Simulation summary

We ran hybrid DFT (HSE06) on the complex formed by substitutional Ba on the Hf site and substitutional F on the O site in monoclinic hafnium dioxide in #14 (charge state 0, total spin 1/2, O site with CN = 3 (avg. O–Hf 2.08 Å), point group ≈ C1) (remark: this charge is never the stable one) and found that its net spin on all the Ba atoms is 0.02 electrons, its net spin on all the F atoms is 0.00 electrons, its net spin on all the Hf atoms is -0.03 electrons and its net spin on all the O atoms is 1.01 electrons.
When the complex formed by substitutional N on the O site and H at an interstitial site in hexagonal lanthanum(III) oxide (charge +1, spin 1/2, on the O site with 6 La at a mean 2.73 Å, about C1 symmetry, nucleus: La with 6 O at 2.30 to 2.78 Å and 1 N at 2.78 Å, 2.78 Å from the atom with the most spin) is calculated with hybrid DFT (HSE06) (remark: this charge is never the stable one; the isotropic part lacks core polarization), the principal ¹³⁹La hyperfine value (smallest in size) is -4.98 MHz, the principal ¹³⁹La hyperfine value (middle in size) is -5.47 MHz and the principal ¹³⁹La hyperfine value (largest in size) is 54.0 MHz.
We ran PBEsol (partly with r2SCAN force constants) + T-matrix and Boltzmann transport on Fe at an interstitial site in B1 magnesium monoxide (charge state +3, 5 unpaired electrons, free-carrier scattering neglected, defect concentration 1 × 10²⁰ cm⁻³) (remark: the same calculation in r2SCAN missed its lab check on dopants that give free carriers; the defect's scattering is probably a little low; leaves out scattering by the defect's spin or reorientation) and found that its mean phonon-defect scattering rate (2 THz) is 360 ns⁻¹, its mean phonon-defect scattering rate (3 THz) is 960 ns⁻¹, its mean phonon-defect scattering rate (4 THz) is 360 ns⁻¹, its mean phonon-defect scattering rate (6 THz) is 280 ns⁻¹, its mean phonon-defect scattering rate (8 THz) is 270 ns⁻¹ and its mean phonon-defect scattering rate (12 THz) is 360 ns⁻¹.
We ran r2SCAN ΔSCF on r2SCAN+rVV10 geometries on a C atom (in C2H5O; bonded to 2 H, O and C) of reacted EtOH (split into C2H5O (on Al) and H (on O)) on clean amorphous Al2O3 (adsorbed at an areal density of 0.90/nm²) (remark: not checked against measurements; one small patch, and a learned potential made the glass; other products may be lower) and found that its core-level C 1s binding-energy shift (relative to C bonded to 2 H, O and C in gaseous EtOH) is -0.56 eV, its initial-state part of the C 1s shift (relative to C bonded to 2 H, O and C in gaseous EtOH) is 0.41 eV and its final-state (screening) part of the C 1s shift (relative to C bonded to 2 H, O and C in gaseous EtOH) is -0.97 eV.
When the band of the C-C stretch of CH bonded to two C and Mo (mixed with the bend of CH bonded to two C and two Mo; the 3rd highest in wavenumber of 3 such; one mode per cell) at the reacting site after the step C5H5* → C5H4* + H* (earlier: Cp is adsorbed alone) on clean (110) surface of molybdenum (slab model with a cell area of 1.1 nm²) is calculated with r2SCAN+rVV10 (remark: not checked against measurements; the product may have lower forms), the infrared intensity (per cell, field normal to the surface) is 4.1 km/mol.
When the complex formed by C on the Si site and a Si vacancy defect in 4H-carborundum (global-minimum configuration found for each charge state) is calculated with hybrid DFT (HSE06) (remark: the spin is unsure; not checked against measurements), the change in formation energy at a hydrostatic volume change of -1.5% (charge -2, Fermi level at the valence band top) is -145 meV, the change in formation energy at a hydrostatic volume change of +1.5% (charge -2, Fermi level at the valence band top) is 125 meV, the change in formation energy at -2% biaxial strain in the (001) plane (charge -2, Fermi level at the valence band top) is -712 meV, the change in formation energy at +2% biaxial strain in the (001) plane (charge -2, Fermi level at the valence band top) is 104 meV, the change in formation energy at -1% strain under uniaxial stress along [100] in the most favourable orientation (charge -2, Fermi level at the valence band top) is -242 meV and the change in formation energy at +1% strain under uniaxial stress along [100] in the most favourable orientation (charge -2, Fermi level at the valence band top) is -7 meV.
When dissolved Cd in HfC in Fm-3m (rich limits set by the pure elements or spontaneous vacancies, ignoring other compounds) is calculated with DFT (r2SCAN) (remark: not checked against measurements), the equilibrium activation energy of diffusion as an interstitial, from its most stable site (Hf-rich) is 7.41 eV and the equilibrium activation energy of diffusion as an interstitial, from its most stable site (C-rich) is 7.09 eV.
We ran DFT (r2SCAN) on an O atom (bonded to 2 In and 1 Ga; to 3 In and 1 Ga without the defect; 3.94 Å from the defect) at interstitial H (charge -1; as H on metal; nearest metals In at 1.7 Å, In at 2.1 Å, In at 2.9 Å, Ga at 3.0 Å and In at 3.6 Å) in amorphous In-Ga mixed oxide with a molar In-to-Ga ratio of 3:1 (remark: not checked against measurements; a learned potential made the glass; usually not the lowest form at this charge; includes a lasting rearrangement of the glass; without the cell's charged background, about 0.2 eV higher per unit of positive charge; with the core hole its sign may differ) and found that its initial-state O 1s binding-energy shift (relative to its element's mean in the defect-free film) is 0.06 eV and its initial-state O 1s binding-energy shift (relative to the same atom without the defect) is 0.07 eV.
We ran rev-vdW-DF2 on substitutional NH2 on the Te site in a freestanding 2H-MoTe2 monolayer (remark: a lower bound, as the guest's own compounds aren't counted; not checked against measurements) and found that its formation energy when neutral (Mo-rich, with N from N2 gas and H from H2 gas) is 0.22 eV and its formation energy when neutral (Te-rich, with N from N2 gas and H from H2 gas) is 0.49 eV.
We ran harmonic transition-state theory on RPBE//rev-vdW-DF2 on the dissociation of adsorbed cyclo[C(CH3)CH2CH2CH2CH] into adsorbed cyclo[C(CH3)CH2CH2CHCH] and adsorbed H on the Si-terminated (210) surface of HfSi (cell axes ordered b < c < a) and found that its log10 of the backward rate constant in s⁻¹ (300 °C, per site at unit coverages) is 10.6 and its log10 of the reaction probability per collision from the gas (300 °C) is -13.5.
We ran HSE06 ΔSCF on r2SCAN+rVV10 geometries on an N atom (in C8H24N4Ta; bonded to 2 C and Ta; accepting an H bond from O; one of 2 alike) of the adsorbed product of the step O-H* + Ta(NMe2)5 → O-Ta(NMe2)4* + HNMe2 on hydroxylated bixbyite In2O3(111), with 3.4 bridging OH per nm² (coverage 0.56 per nm²) (remark: not checked against measurements; the product may have lower forms) and found that its core-level N 1s binding-energy shift (relative to N bonded to 2 C and Ta in gaseous Ta(NMe2)5, a mean over 5 such atoms) is -0.58 eV.
When diffusion of the interstitial B along the Σ5 (310)[001] symmetric tilt grain boundary in θ-CuAl2 is calculated with DFT (r2SCAN) (remark: not checked against measurements; some host atoms leave their sites in the lowest form), the migration barrier (along [001]) is 0.61 eV.
We ran DFT (r2SCAN) on a metal with a share of the trapped electrons at interstitial H (charge -1; with two electrons trapped on metals) in a-InGaZnO (In:Ga:Zn = 10:1:1) (remark: such values missed their lab check, which had only other elements; a learned potential made the glass; most sites may ionize in a larger cell; some sites aren't minima in HSE06; most sites include a lasting rearrangement of the glass; most sites are probably less stable than at charge +1) and found that its size of the quadrupole coupling C_Q of ¹¹⁵In (mean over the 7 sites where it's bonded to 5 O) is 190 MHz.
We ran optB88-vdW//rev-vdW-DF2 on the reaction SiHCl3* → SiHCl2* + Cl* on Si-terminated CoSi2(111) precovered with 6.3 CH2CHCH2 per nm² (1.12 nm² cell) (remark: the same calculation in rev-vdW-DF2 missed its lab check on clean surfaces' barriers; the surface itself rearranges; the layer rearranges into a higher form than its reference, and a lower one may exist; an adsorbed state may be short-lived; the search may have missed a lower arrangement of the layer; the barrier may be too low, as DFT didn't follow the whole path) and found that its reverse activation barrier from the separately adsorbed products is 2.18 eV.
We ran r2SCAN+rVV10 on a C atom (in C9H24N3Zr; bonded to 3 H and C; one of 3 alike) of the adsorbed product of the step O-H* + Zr(NEtMe)4 → O-Zr(NEtMe)3* + HNEtMe on amorphous Ta2O5 with 4.7 OH groups/nm² (adsorbed at an areal density of 0.79/nm²) (remark: one small patch, and a learned potential made the glass; the surface is metastable, as it has a lower form; the product may have lower forms) and found that its bond length C-H is 1.09 Å, its bond length C-C is 1.52 Å and its height above the adsorbate-free surface's top heavy atom is 0.9 Å.
We ran r2SCAN + harmonic transition-state theory on a normal Si-Si bond near the interface between SiO2 and Si0.5Ge0.5(001) strained to the Si lattice constant (1.6 Å into the Si0.5Ge0.5 from interface 1, total charge 0, reaction: Si-Si + HCl → Si-Cl + H-Si) (remark: one path at one site in one model; more than one step, with one saddle converged; only H's modes are counted; no tunnelling; not checked against measurements) and found that its kinetic isotope effect on the forward rate, hydrogen over deuterium (at 125 °C) is 2.7, its kinetic isotope effect on the forward rate, hydrogen over deuterium (at 400 °C) is 2.0, its kinetic isotope effect on the reverse rate, hydrogen over deuterium (at 125 °C) is 2.4 and its kinetic isotope effect on the reverse rate, hydrogen over deuterium (at 400 °C) is 1.8.
When a Ga atom (bonded to 4 O; 3.30 Å from the defect) at an O vacancy holding one H (charge -1; as H on metal; the missing O was bonded to 2 Ga and 1 Zn; nearest metals Ga at 1.8 Å, Ga at 1.9 Å, Ga at 3.1 Å, Ga at 3.1 Å and Zn at 3.3 Å) in amorphous Ga-Zn mixed oxide with a molar Ga-to-Zn ratio of 2:1 is calculated with DFT (r2SCAN) (remark: not checked against measurements; a learned potential made the glass; metals trap two of the electrons; without the cell's charged background, about 0.2 eV higher per unit of positive charge; with the core hole its sign may differ), the initial-state Ga 1s binding-energy shift (relative to its element's mean in the defect-free film) is -0.19 eV and the initial-state Ga 1s binding-energy shift (relative to the same atom without the defect) is 0.12 eV.
When Ag on Zr's site in monoclinic ZrO2 in P21/c (charge 0, spin 1/2, about C1 symmetry, nucleus: Zr with 7 O at 2.05 to 2.29 Å, 2.12 Å from the atom with the most spin) is calculated with r2SCAN on HSE06 geometries (remark: a lower, rearranged state exists; the isotropic part is numerically unsure by about 3 MHz; the isotropic part lacks core polarization; in a test radical the isotropic part was over 25% off the all-electron value), the isotropic ⁹¹Zr hyperfine coupling a is 11.1 MHz.
When In on Ga's site next to a vacancy of Ga in beta-Ga2O3 in C2/m (charge -1, spin 1, on the Ga site with 4 O at a mean 1.84 Å and the Ga site with 6 O at a mean 2.00 Å, about Cs symmetry, nucleus: In with 6 O at 2.08 to 2.23 Å, part of the defect, 3.51 Å from the atom with the most spin) is calculated with DD-PBE0 on HSE06 geometries (remark: the isotropic part lacks core polarization), the isotropic ¹¹⁵In hyperfine coupling a is -0.18 MHz and the axial ¹¹⁵In hyperfine coupling b (A∥ = a + 2b) is 0.17 MHz.
When Ni(CH2CHCH2)2* dissociation to Ni(CH2CHCH2)(CH2CCH2)* + H* on the (100) face of Ni-terminated δ-Ni2Si, axes chosen so that b < a < c, carrying 5.7 Cl per nm² (periodic surface cell of 1.05 square nanometres) is calculated with RPBE//rev-vdW-DF2 (remark: the layer rearranges into a higher form than its reference, and a lower one may exist; DFT didn't follow the whole path), the energy of the transition state relative to the gas-phase reactant is 1.80 eV.
When the band of the rock of CH3 bonded to N (the 2nd highest in wavenumber of 3 such; one mode per cell) at the reacting site after the step N-H* + Mo(NtBu)2(NMe2)2 → N-Mo(NtBu)2(NMe2)* + HNMe2 on β-Si3N4(0001) with 6.0 NH2/nm² and 6.0 NH/nm² (slab model with a cell area of 1.5 nm²) is calculated with DFT-PBEsol (remark: not checked against measurements; the product may have lower forms), the infrared intensity (per cell, field normal to the surface) is 0.3 km/mol.
We ran LAK on r2SCAN geometries on an O atom (bonded to 2 In, 1 Ga and 1 Zn; 3.13 Å from the defect) at interstitial H (charge +1; as a hydroxyl; nearest metals Ga at 2.4 Å, Ga at 2.5 Å, Ga at 3.2 Å, Ga at 3.2 Å and In at 3.5 Å) in a-InGaZnO (In:Ga:Zn = 2:3:1) (remark: such values missed their lab check; a learned potential made the glass; includes a lasting rearrangement of the glass) and found that its quadrupole coupling C_Q of ¹⁷O is -3.01 MHz.
When I on Sb's site in zinc-blende InSb in F-43m (in the growth that favours it most, with chemical potentials relative to the elements of -1.06 eV for I and -0.41 eV for Sb) is calculated with r2SCAN+rVV10 with HSE06 band edges (remark: an unsure finite-size correction; not checked against measurements), the formation energy with Fermi level at valence band top (charge +2) is 0.37 eV and the formation energy with Fermi level in mid gap is 0.73 eV.
When substitutional Bi on the Al site in IrAl in #221 is calculated with RPBE on r2SCAN geometries (remark: not checked against measurements), the solution energy (against bulk Bi and bulk Al) is 6.21 eV.